First-principles data

Calculations on neutral In_Ge (site 3 of 3) in Ba2Ga3Ge4In [P-4m2, No. 115] (cell size N_atoms = 30) with PBEsol yield a DOS near E_F (about ±0.4 eV) of 0.323 states/eV per atom. Calculations on Al_B in B4BaPt4 [I4/m, No. 87] (1 out of 12) with r2SCAN yield a DOS near E_F (about ±0.4 eV) of 0.247 states/eV per atom. With BEEF-vdW, we obtain for neutral Va_Pt (site 2 of 4) in Pt9Sc2Ti [P4/mmm, No. 123] (cell size N_atoms = 24) a DOS near E_F (about ±0.4 eV) of 0.511 states/eV per atom. Calculations on neutral Va_Ba in Ba2FeHfO6 [Fm-3m, No. 225] (cell size N_atoms = 30) with r2SCAN yield a DOS near E_F (about ±0.4 eV) of 0.147 states/eV per atom, a spin polarisation of the electronic states near the Fermi level of 68.88 %, a total spin magnetic moment of the cell of 10 μ_B and a maximum atom-resolved spin moment of 3.161 μ_B. With OFR2, we obtain for neutral Va_Sc in Mg2ScZn [F-43m, No. 216] (cell size N_atoms = 32) a DOS near E_F (about ±0.4 eV) of 0.456 states/eV per atom. With r2SCAN, we obtain for Fe substituting for Mn in Hf2CrMn3 [R-3m] (1 in 12) (remark: doubtful) a DOS near E_F (about ±0.4 eV) of 0.663 states/eV per atom, a spin polarisation of the electronic states near the Fermi level of 3.56 %, a total spin magnetic moment of the cell of 14.12 μ_B and a maximum atom-resolved spin moment of 2.759 μ_B. With r2SCAN, we obtain for neutral Va_S (site 1 of 3) in S3SnTeV [P3m1, No. 156] (cell size N_atoms = 24) (remark: doubtful: the run may have ended in a false, metastable or unconverged electronic or spin state) a DOS near E_F (about ±0.4 eV) of 0.346 states/eV per atom, a spin polarisation of the electronic states near the Fermi level of 52.91 % and a total spin magnetic moment of the cell of 6.414 μ_B. Calculations on neutral Va_Ni (next to 5 Ge, 4 Ni and 4 Pd) in Ge4Ni5Pd3 [Pm, No. 6] (cell size N_atoms = 24) with HSE06 yield a DOS near E_F (about ±0.4 eV) of 0.342 states/eV per atom. Calculations on Zr substituting for Hf in Hf2Fe3Al [P63/mmc] (1 in 12) with PBEsol yield a DOS near E_F (about ±0.4 eV) of 0.668 states/eV per atom, a spin polarisation of the electronic states near the Fermi level of 4.39 %, a total spin magnetic moment of the cell of 20.03 μ_B and a maximum atom-resolved spin moment of 1.441 μ_B. With r2SCAN, we obtain for neutral B_i in CuNi3 [I4/mmm, No. 139] (cell size N_atoms = 32) a DOS near E_F (about ±0.4 eV) of 0.985 states/eV per atom, a spin polarisation of the electronic states near the Fermi level of -63.57 %, a total spin magnetic moment of the cell of 11.88 μ_B and a maximum atom-resolved spin moment of 0.653 μ_B. With r2SCAN, we obtain for Mo3NbSe6Te2 [P3m1, No. 156] a DOS near E_F (about ±0.4 eV) of 0.250 states/eV per atom. Calculations on Cd substituting for Mg (site 3 of 3) in Mg2ZrPt3 [P-3m1] (1 in 12) with vdW-DF2 yield a DOS near E_F (about ±0.4 eV) of 0.495 states/eV per atom. Calculations on Pt_Ag in Ag2Au4Pd5 [P-1, No. 2] (1 out of 6) with LDA yield a DOS near E_F (about ±0.4 eV) of 0.838 states/eV per atom. With vdW-DF-C09, we obtain for a neutral Au vacancy (site 3 of 3) in PtAu3 [Pmm2] (32-atom cell) a DOS near E_F (about ±0.4 eV) of 0.461 states/eV per atom. Calculations on neutral Hf_i in HfIn2 [P4/mmm, No. 123] (cell size N_atoms = 24) with PBEsol yield a DOS near E_F (about ±0.4 eV) of 0.612 states/eV per atom. Calculations on Cu3NiPt2 [C2/m, No. 12] with r2SCAN yield a DOS near E_F (about ±0.4 eV) of 0.644 states/eV per atom. Calculations on Au2SbY5 [I4/mcm, No. 140] with r2SCAN+D3(BJ) yield a DOS near E_F (about ±0.4 eV) of 0.766 states/eV per atom. With LDA, we obtain for rock-salt zirconium nitride [Fm-3m, No. 225] a DOS near E_F (about ±0.4 eV) of 0.313 states/eV per atom. Calculations on neutral H_i in BiPd4Pt4 [I4/mmm, No. 139] (cell size N_atoms = 27) with HSE06 yield a DOS near E_F (about ±0.4 eV) of 0.641 states/eV per atom. With LDA (VWN), we obtain for η-Ni3Ti a DOS near E_F (about ±0.4 eV) of 0.304 states/eV per atom. With rev-vdW-DF2, we obtain for neutral W_Ru (site 2 of 8) in MoRu12W3 [Pmm2, No. 25] (cell size N_atoms = 32) a DOS near E_F (about ±0.4 eV) of 0.941 states/eV per atom. Calculations on Na2CoSe2 [Ibam] with r2SCAN (remark: not the ground state) yield a DOS near E_F (about ±0.4 eV) of 0.129 states/eV per atom, a spin polarisation of the electronic states near the Fermi level of -63.77 % and a maximum atom-resolved spin moment of 2.412 μ_B. With SOGGA, we obtain for a neutral O interstitial in SbP [P-1] (36-atom cell) a DOS near E_F (about ±0.4 eV) of 0.188 states/eV per atom. With BEEF-vdW, we obtain for Ge4Ni4Sr3 [I-43m, No. 217] a DOS near E_F (about ±0.4 eV) of 0.622 states/eV per atom. With PBEsol, we obtain for Pt_Fe in Al6Fe [Cmcm, No. 63] (1 out of 4) a DOS near E_F (about ±0.4 eV) of 0.367 states/eV per atom. With HSE06, we obtain for a neutral Ba-on-Ga antisite (11-fold site) in BaNi4Ga6 [P-6m2] (33-atom cell) a DOS near E_F (about ±0.4 eV) of 0.312 states/eV per atom. Calculations on In3GaAl2N4P2 [C2] with PBEsol (remark: doubtful: it relaxed to a cell whose proportions differ from the given one's by over 8%) yield a DOS near E_F (about ±0.4 eV) of 0.083 states/eV per atom and an energy relative to the composition-weighted average of Ga2AlN2P and In2AlN2P in their Imm2 forms of 10.71 meV/atom. With rMS-RPBEl, we obtain for neutral Va_As in AsLaORh [P4/nmm, No. 129] (cell size N_atoms = 32) a DOS near E_F (about ±0.4 eV) of 0.340 states/eV per atom. With vdW-DF2, we obtain for Al2Cu2Hf2NiRh [P-4m2, No. 115] a DOS near E_F (about ±0.4 eV) of 0.525 states/eV per atom. Calculations on AlB2 [P6/mmm] with MS-B86bl yield a DOS near E_F (about ±0.4 eV) of 0.136 states/eV per atom. Calculations on Co3IrMo4 [Pmm2, No. 25] with PBEsol yield a DOS near E_F (about ±0.4 eV) of 0.947 states/eV per atom and an energy relative to the composition-weighted average of MoIr and MoCo in their Pmma forms of 19.40 meV/atom. With LDA, we obtain for a neutral Bi-on-Sc antisite (site 2 of 3) in Sc5BiTe4 [Immm] (30-atom cell) a DOS near E_F (about ±0.4 eV) of 0.708 states/eV per atom.